pristine (111) facet of Au, ordered monolayer of the sulfonic acid C12H26O3S (R-SO3H → RSO3* + ½ H2, R = dodecyl), coverage 4.58 molecules nm⁻², 1 per surface cell
functional: rev-vdW-DF2
remark: without the herringbone reconstruction
number of gauche dihedrals in the tail chains: 0 per cell
mean number of surface anchoring bonds: 2 per molecule
average length of the bonds between the molecule's oxygen and surface gold: 2.30 Å

bare RuAl(110), ordered monolayer of the carboxylic acid C12H22O2 (R-COOH → RCOO* + ½ H2, R = undec-10-enyl), 5.32 molecules per nm², 2 per cell
functional: rev-vdW-DF2
remark: r2SCAN+rVV10's magnetism here may be an artefact
number of gauche dihedrals in the tail chains: 0 per cell
mean number of surface anchoring bonds: 2 per molecule
average length of the bonds between the molecule's oxygen and surface aluminum: 1.90 Å
average length of the bonds between the molecule's oxygen and surface ruthenium: 2.13 Å

bare MgO(100), ordered monolayer of the carboxylic acid C13H26O2 (R-COOH → RCOO* + H*, R = dodecyl, H* on a surface anion), 4.55 molecules per nm², 2 per cell
functional: rev-vdW-DF2
number of gauche dihedrals in the tail chains: 0 per cell
mean number of surface anchoring bonds: 2 per molecule
average length of the bonds between the molecule's oxygen and surface magnesium: 2.05 Å

(001) face of bare monoclinic ZrO2, ordered monolayer of the carboxylic acid C19H38O2 (R-COOH → RCOO* + H*, R = octadecyl, H* on a surface anion), coverage 3.73 molecules nm⁻², 1 per surface cell
functional: rev-vdW-DF2
remark: includes a rearrangement of the surface
number of gauche dihedrals in the tail chains: 0 per cell
mean number of surface anchoring bonds: 3 per molecule
average length of the bonds between the molecule's oxygen and surface zirconium: 2.37 Å

unmodified TiC (100) surface, ordered monolayer of the carboxylic acid C13H26O2 (R-COOH → RCOO* + ½ H2, R = dodecyl), coverage 3.57 molecules nm⁻², 1 per surface cell
functional: rev-vdW-DF2
number of gauche dihedrals in the tail chains: 0 per cell
mean number of surface anchoring bonds: 2 per molecule
average length of the bonds between the molecule's oxygen and surface titanium: 2.06 Å

pristine (111) facet of Ir, ordered monolayer of the alcohol C10H5F17O (R-OH → RO* + ½ H2, R = 1H,1H,2H,2H-perfluorodecyl), coverage 2.24 molecules nm⁻², 1 per surface cell
functional: rev-vdW-DF2
number of gauche dihedrals in the tail chains: 0 per cell
mean number of surface anchoring bonds: 1 per molecule
O(molecule)–Ir(surface) bond length: 1.99 Å

pristine (111) facet of Al, ordered monolayer of the phosphonic acid C4H11O3P (R-PO(OH)2 → RPO3* + H2, R = butyl), coverage 4.84 molecules nm⁻², 1 per surface cell
functional: rev-vdW-DF2
remark: the molecules pull a cation off the surface, and may etch it
number of gauche dihedrals in the tail chains: 0 per cell
mean number of surface anchoring bonds: 3 per molecule
average length of the bonds between the molecule's oxygen and surface aluminum: 1.80 Å

bare hexagonal La2O3(0001), ordered monolayer of the sulfonic acid C10H5F17O3S (R-SO3H → RSO3* + H*, R = 1H,1H,2H,2H-perfluorodecyl, H* on a surface anion), coverage 3.74 molecules nm⁻², 2 per surface cell
functional: rev-vdW-DF2
remark: includes a rearrangement of the surface
number of gauche dihedrals in the tail chains: 0 per cell
mean number of surface anchoring bonds: 4 per molecule
average length of the bonds between the molecule's oxygen and surface lanthanum: 2.88 Å

pristine (110) surface of rutile SnO2, ordered monolayer of the alcohol C18H38O (R-OH → RO* + H*, R = octadecyl, H* on a surface anion), coverage 2.33 molecules nm⁻², 1 per surface cell
functional: rev-vdW-DF2
remark: sensitive to the slab's thickness
number of gauche dihedrals in the tail chains: 0 per cell
mean number of surface anchoring bonds: 1 per molecule
O(molecule)–Sn(surface) bond length: 2.05 Å

pristine (0001) facet of Ru, ordered monolayer of the alcohol C10H5F17O (R-OH → RO* + ½ H2, R = 1H,1H,2H,2H-perfluorodecyl), coverage 2.27 molecules nm⁻², 1 per surface cell
functional: rev-vdW-DF2
number of gauche dihedrals in the tail chains: 0 per cell
mean number of surface anchoring bonds: 3 per molecule
average length of the bonds between the molecule's oxygen and surface ruthenium: 2.17 Å

bare CoSi2(111), ending in a Si-Co-Si trilayer, ordered monolayer of the amine C18H39N (R-NH2 → RNH2*, R = octadecyl), 3.28 molecules per nm², 2 per cell
functional: rev-vdW-DF2
number of gauche dihedrals in the tail chains: 0 per cell
mean number of surface anchoring bonds: 1 per molecule
average length of the bonds between the molecule's nitrogen and surface silicon: 2.05 Å

pristine (110) surface of rutile TiO2, ordered monolayer of the carboxylic acid C7H5F9O2 (R-COOH → RCOO* + H*, R = 1H,1H,2H,2H-perfluorohexyl, H* on a surface anion), coverage 2.09 molecules nm⁻², 2 per surface cell
functional: rev-vdW-DF2
remark: sensitive to the slab's thickness
number of gauche dihedrals in the tail chains: 0 per cell
mean number of surface anchoring bonds: 2 per molecule
average length of the bonds between the molecule's oxygen and surface titanium: 2.07 Å

pristine (0001) facet of Co, ordered monolayer of the phosphonic acid C6H6F9O3P (R-PO(OH)2 → RPO3H* + ½ H2, R = 1H,1H,2H,2H-perfluorohexyl), coverage 3.81 molecules nm⁻², 2 per surface cell
functional: rev-vdW-DF2
number of gauche dihedrals in the tail chains: 0 per cell
mean number of surface anchoring bonds: 3 per molecule
average length of the bonds between the molecule's oxygen and surface cobalt: 2.13 Å

β-Ga2O3, clean (010) surface, ordered monolayer of the phosphonic acid C8H19O3P (R-PO(OH)2 → RPO3H* + H*, R = octyl, H* on a surface anion), coverage 2.91 molecules nm⁻², 2 per surface cell
functional: rev-vdW-DF2
remark: protons moved, so the layer isn't quite the equation's product; includes a rearrangement of the surface
number of gauche dihedrals in the tail chains: 0 per cell
mean number of surface anchoring bonds: 2.5 per molecule
average length of the bonds between the molecule's oxygen and surface gallium: 2.00 Å

unmodified AlN (10-10) surface, ordered monolayer of the amine C4H11N (R-NH2 → RNH2*, R = butyl), coverage 3.24 molecules nm⁻², 1 per surface cell
functional: rev-vdW-DF2
remark: protons moved, so the layer isn't quite the equation's product
number of gauche dihedrals in the tail chains: 0 per cell
mean number of surface anchoring bonds: 1 per molecule
N(molecule)–Al(surface) bond length: 1.82 Å

α-quartz SiO2(10-10) with 7.6 vicinal silanols per nm², ordered monolayer of the aminosilane C12H29NSi (O-H* + R-SiMe2(NMe2) → O-SiMe2R* + HNMe2, R = octyl), 2.55 molecules per nm², 2 per cell
functional: rev-vdW-DF2
number of gauche dihedrals in the tail chains: 0 per cell
mean number of surface anchoring bonds: 1 per molecule
average length of the bonds between the molecule's silicon and surface oxygen: 1.71 Å

OH-terminated α-Al2O3(0001) with a bridging OH density of 15.3 nm⁻², ordered monolayer of the silanetriol C11H27NO3Si (O-H* + R-Si(OH)3 → O-Si(OH)2R* + H2O, R = 11-aminoundecyl), coverage 5.11 molecules nm⁻², 1 per surface cell
functional: rev-vdW-DF2
remark: the silanes aren't cross-linked
number of gauche dihedrals in the tail chains: 0 per cell
mean number of surface anchoring bonds: 1 per molecule
Si(molecule)–O(surface) bond length: 1.66 Å

bare θ-TaN(0001), ending in Ta, ordered monolayer of the phosphonic acid C4H11O3P (R-PO(OH)2 → RPO3H* + ½ H2, R = butyl), 3.36 molecules per nm², 1 per cell
functional: rev-vdW-DF2
remark: a packing that reacted further is lower, so the layer may not last
number of gauche dihedrals in the tail chains: 0 per cell
mean number of surface anchoring bonds: 3 per molecule
average length of the bonds between the molecule's oxygen and surface tantalum: 2.24 Å

pristine (0001) facet of Re, ordered monolayer of the amine C10H6F17N (R-NH2 → RNH2*, R = 1H,1H,2H,2H-perfluorodecyl), coverage 3.81 molecules nm⁻², 1 per surface cell
functional: rev-vdW-DF2
number of gauche dihedrals in the tail chains: 0 per cell
mean number of surface anchoring bonds: 1 per molecule
N(molecule)–Re(surface) bond length: 2.30 Å

pristine (0001) facet of Ti, ordered monolayer of the thiol C12H26S (R-SH → RS* + ½ H2, R = dodecyl), coverage 3.85 molecules nm⁻², 2 per surface cell
functional: rev-vdW-DF2
remark: r2SCAN+rVV10's magnetism here may be an artefact; without spin, though the layer may be magnetic
number of gauche dihedrals in the tail chains: 0 per cell
mean number of surface anchoring bonds: 4 per molecule
average length of the bonds between the molecule's sulfur and surface titanium: 2.53 Å

bare Ag(111), ordered monolayer of the amine C10H6F17N (R-NH2 → RNH2*, R = 1H,1H,2H,2H-perfluorodecyl), 3.47 molecules per nm², 1 per cell
functional: rev-vdW-DF2
number of gauche dihedrals in the tail chains: 0 per cell
mean number of surface anchoring bonds: 1 per molecule
N(molecule)–Ag(surface) bond length: 2.45 Å

bare Ta(110), ordered monolayer of the phosphonic acid C11H25O3P (R-PO(OH)2 → RPO3H* + ½ H2, R = undecyl), 3.72 molecules per nm², 2 per cell
functional: rev-vdW-DF2
number of gauche dihedrals in the tail chains: 0 per cell
mean number of surface anchoring bonds: 3 per molecule
average length of the bonds between the molecule's oxygen and surface tantalum: 2.25 Å